When a sheet of In2Ga4Te3S3 in Cm (2 layers) is calculated with r2SCAN+D3(BJ) (remark: doubtful), the EA is 4.50 eV. When ordered InP0.5As0.5 (1 0 0) in Pmn2_1 (film thickness 10.6 Å) is calculated with r2SCAN, the EA is 4.03 eV. When alpha-VNaO3 (0 0 1) (film thickness 11.1 Å) is calculated with HSE06, the EA is 3.32 eV. When CuY3O6 (1 1 0) in P-1 (film thickness 8.6 Å) is calculated with r2SCAN+D3(BJ), the EA is 4.58 eV. We ran HSE06 on In5N3P2 (11-20) in R3m (film thickness 7.5 Å) and found that its EA is 4.45 eV. When the (100) surface of InGaAl2O6 in C2/c (8.0 Å film) is calculated with rMS-RPBEl, the EA is 4.62 eV. We ran HISS on NiTeO4 (1 1 0) in Imma (film thickness 8.5 Å) (remark: not the ground state) and found that its EA is 5.17 eV. We ran PBEsol+D3(BJ) on Cs3Cl2Br (11-20) in P-3m1 (film thickness 9.9 Å) and found that its EA is 1.33 eV.